Computed values

KCl$_{2}$F (P4/mmm, no. 123), on the lattice of RbCl2F; DFT (LDA); lowest optical phonon at the zone centre (negative if imaginary) 60.04 cm⁻¹; mean electronic relative permittivity 3.279; long-wavelength refractive index (mean over directions) 1.811; birefringence (extraordinary less ordinary index) 0.897
Co$_{2}$TaAl$_{3}$ (Cmmm, no. 65); PBEsol+DMFT; computed band gap 0.0 eV